Simulation summary

r2SCAN+rVV10 with HSE06 band edges run on ceria(111) (Fm-3m) grown on tellurium dioxide (110) (P41212) finished: valence-band edge of CeO2 above that of TeO2 = -0.96 eV, conduction-band edge of CeO2 above that of TeO2 = -1.61 eV
r2SCAN+rVV10 with dielectric-dependent hybrid r2SCAN band edges run on cadmium sulfide (100) (F-43m) grown on cadmium tin phosphide (100) (I-42d), lattice match 2 (remark: not checked against measurements) finished: valence-band edge of CdS above that of CdSnP2 = -0.95 eV, conduction-band edge of CdS above that of CdSnP2 = 0.37 eV
r2SCAN+rVV10 with HSE06 band edges run on Fm-3m GeTe(100) on I4/mmm SnF4(001) finished: valence-band edge of GeTe above that of SnF4 = 5.38 eV, conduction-band edge of GeTe above that of SnF4 = 0.12 eV
r2SCAN+rVV10 with HSE06 band edges run on CuBSe2(101) (I-42d) grown on thallium fluoride (100) (Pbcm) finished: valence-band edge of CuBSe2 above that of TlF = 1.45 eV, conduction-band edge of CuBSe2 above that of TlF = 0.30 eV
r2SCAN+rVV10 with HSE06 band edges run on lanthanum fluorosulfide (001) (P4/nmm) grown on gallium antimonide (100) (F-43m) finished: valence-band edge of LaSF above that of GaSb = -2.38 eV, conduction-band edge of LaSF above that of GaSb = -0.64 eV
r2SCAN+rVV10 with HSE06 band edges run on magnesium silicon arsenide (110) (I-42d) grown on silver gallium sulfide (110) (I-42d), lattice match 2 (remark: this method missed its lab check) finished: valence-band edge of MgSiAs2 above that of AgGaS2 = 0.86 eV, conduction-band edge of MgSiAs2 above that of AgGaS2 = 0.35 eV
r2SCAN+rVV10 with HSE06 band edges run on aluminum arsenide (110) (F-43m) grown on magnesium germanide (111) (Fm-3m) finished: valence-band edge of AlAs above that of Mg2Ge = -0.80 eV, conduction-band edge of AlAs above that of Mg2Ge = 0.76 eV
r2SCAN+rVV10 with HSE06 band edges run on I41/a ZrGeO4(001) on Pbam Pb3O4(100) finished: valence-band edge of ZrGeO4 above that of Pb3O4 = -1.52 eV, conduction-band edge of ZrGeO4 above that of Pb3O4 = 2.56 eV
r2SCAN+rVV10 with HSE06 band edges run on HZO(10-2) (P21) [ferroelectric hafnia (210)] grown on ScAl3N4(010) (Cm) [wurtzite (11-20)] finished: valence-band edge of HfZrO4 above that of ScAl3N4 = -1.42 eV, conduction-band edge of HfZrO4 above that of ScAl3N4 = -0.74 eV
r2SCAN+rVV10 with HSE06 band edges run on F-43m GaN(110) on Pm-3m LaAlO3(110) finished: valence-band edge of GaN above that of LaAlO3 = 1.68 eV, conduction-band edge of GaN above that of LaAlO3 = -0.18 eV
r2SCAN+rVV10 with HSE06 band edges run on magnesium aluminate (100) (Fd-3m) grown on yttrium nitride (100) (Fm-3m) finished: valence-band edge of MgAl2O4 above that of YN = -3.56 eV, conduction-band edge of MgAl2O4 above that of YN = 2.64 eV
r2SCAN+rVV10 with HSE06 band edges run on silica(01-11) (P3221) grown on aluminum fluoride (10-14) (R-3c) finished: valence-band edge of SiO2 above that of AlF3 = 3.12 eV, conduction-band edge of SiO2 above that of AlF3 = 0.24 eV
r2SCAN+rVV10 with HSE06 band edges run on P-3m1 Pr2O2Se(0001) on I4/mmm Ba2HfS4(001) (remark: 4f levels left out) finished: valence-band edge of Pr2O2Se above that of Ba2HfS4 = 0.31 eV, conduction-band edge of Pr2O2Se above that of Ba2HfS4 = 1.69 eV
r2SCAN+rVV10 with HSE06 band edges run on copper indium telluride (001) (I-42d) grown on zinc telluride (100) (F-43m), lattice match 2 (remark: not checked against measurements) finished: valence-band edge of CuInTe2 above that of ZnTe = 0.47 eV, conduction-band edge of CuInTe2 above that of ZnTe = -0.74 eV
r2SCAN+rVV10 with HSE06 band edges run on gallium antimonide (110) (F-43m) grown on germanium difluoride (011) (P212121) finished: valence-band edge of GaSb above that of GeF2 = 2.69 eV, conduction-band edge of GaSb above that of GeF2 = -1.84 eV
r2SCAN+rVV10 with HSE06 band edges run on rhodium trifluoride (10-14) (R-3c) grown on Ba3As14(010) (P21/c) finished: valence-band edge of RhF3 above that of Ba3As14 = -1.11 eV, conduction-band edge of RhF3 above that of Ba3As14 = 0.33 eV